r2SCAN run on CaLaNS in No. 160, temp. 600 K finished: frequency at which the normalised accumulated lattice thermal conductivity reaches 50% = 68 cm^-1, frequency at which the normalised accumulated lattice thermal conductivity reaches 90% = 173 cm^-1
r2SCAN run on Zr2Ga in I4/mcm finished: vibrational free energy at 50 K = 28 meV per atom, vibrational free energy at 100 K = 24 meV per atom, vibrational free energy at 200 K = 4 meV per atom, vibrational free energy at 298 K = -27 meV per atom, vibrational free energy at 600 K = -165 meV per atom, vibrational free energy at 1000 K = -409 meV per atom
r2SCAN run on Ga2Al4O9 in No. 165, temp. 600 K finished: cubic-to-harmonic force ratio in percent at classical thermal displacements = 16, percentage contribution of four-phonon processes to the scattering of heat-carrying phonons = 6, coherences' conductivity κC as a percentage of total lattice thermal conductivity = 17
r2SCAN run on α-AgSbS2 in C2/c finished: maximum phonon frequency = 336 cm^-1, highest long-wavelength LO phonon frequency ωLO = 336 cm^-1, average phonon frequency = 159 cm^-1, ΘD from the first moment of the phonon DOS = 305 K, largest phonon band gap = 42 cm^-1, vibrational energy at 0 K = 29.5 meV per atom
r2SCAN+rVV10 and r2SCAN run on BaAg2SnSe3S in No. 1 finished: average longitudinal optical (LO) phonon energy = 17 meV
HSE06 run on Ga2Te2S in No. 44 finished: ion-clamped dielectric constant = 7.52, refractive index (RI) = 2.74, birefringence Δn = 0.191, sub-bandgap reflectance = 0.217, electronic polarizability αe = 23.1 Å³ per formula unit
r2SCAN with spin–orbit coupling run on LuGaO3 in No. 185, hole carriers (remark: The holes are so heavy that they may hop rather than move in bands, which the calculation assumes) finished: thermopower S with 1e+18 carriers/cm³ at 300 K = 725 uV/K, thermopower S with 1e+19 carriers/cm³ at 300 K = 527 uV/K, thermopower S with 1e+20 carriers/cm³ at 300 K = 330 uV/K, thermopower S with 1e+21 carriers/cm³ at 300 K = 143 uV/K
r2SCAN run on K3B6O10Br in R3m finished: rms vibrational amplitude of potassium along a single axis at T = 298 K = 0.123 Å, rms vibrational amplitude of boron along a single axis at T = 298 K = 0.082 Å, rms vibrational amplitude of oxygen along a single axis at T = 298 K = 0.097 Å, rms vibrational amplitude of bromine along a single axis at T = 298 K = 0.141 Å
r2SCAN run on Sr2Ga2SiO7 in No. 4, temp. 300 K finished: a-axis phonon thermal conductivity κph = 2.4 W m-1 K-1, lattice thermal conductivity along [010] = 2.8 W m-1 K-1, lattice thermal conductivity κl in the c direction = 2.5 W m-1 K-1
r2SCAN run on ScIn3S6 in No. 146, temp. 300 K finished: cubic-to-harmonic force ratio in percent at classical thermal displacements = 19, percentage contribution of four-phonon processes to the scattering of heat-carrying phonons = 7, coherences' conductivity κC as a percentage of total lattice thermal conductivity = 9
r2SCAN run on Zr3Cu4Ge2 in No. 189 finished: phonon energy at which the cumulative resistivity at 77 K reaches 50% of its total = 16 meV
r2SCAN run on AgScSnS4 in Imma finished: rms vibrational amplitude of silver along a single axis at T = 298 K = 0.135 Å, rms vibrational amplitude of scandium along a single axis at T = 298 K = 0.110 Å, rms vibrational amplitude of tin along a single axis at T = 298 K = 0.099 Å, rms vibrational amplitude of sulfur along a single axis at T = 298 K = 0.099 Å
r2SCAN run on SrTiSi3O9 in No. 188 (remark: signs depend on the cell's orientation) finished: piezo coefficient d22 = -0.6 pC/N
r2SCAN run on Ba2CuO4 in I4/mmm finished: mean phonon frequency ⟨ω⟩ for Ba atoms = 115 cm^-1, mean phonon frequency ⟨ω⟩ for Cu atoms = 247 cm^-1, mean phonon frequency ⟨ω⟩ for O atoms = 314 cm^-1
r2SCAN with spin–orbit coupling run on TmCuGe in P63/mmc, holes (remark: The undoped crystal's own electrons and holes change the coefficient by 10 μV/K or more up to 10²¹ per cm³ at 300 K, up to 10²¹ at 600 K and up to 10²¹ at 900 K, and the second set's often at heavier doping and lower temperature too. Those values, of which some even have their sign reversed, hang on the overlap, and on giving electrons and holes the same relaxation time. r2SCAN can close a real gap. In the DFT code and without spin-orbit coupling, HSE06 gives these bands no gap) finished: thermopower S with 1e+18 carriers/cm³ at 600 K = -24 uV/K, thermopower S with 1e+19 carriers/cm³ at 600 K = -24 uV/K, thermopower S with 1e+20 carriers/cm³ at 600 K = -23 uV/K, thermopower S with 1e+21 carriers/cm³ at 600 K = -16 uV/K
r2SCAN+U run on La4MnSi3O13 in No. 173 finished: square root of the c-axis mean-square displacement (MSD) of La at 298 K = 0.068 Å, root mean square atomic displacement (La, ⊥ c, 298 K) = 0.073 Å, square root of the c-axis mean-square displacement (MSD) of Mn at 298 K = 0.074 Å, root mean square atomic displacement (Mn, ⊥ c, 298 K) = 0.091 Å, square root of the c-axis mean-square displacement (MSD) of Si at 298 K = 0.069 Å, root mean square atomic displacement (Si, ⊥ c, 298 K) = 0.066 Å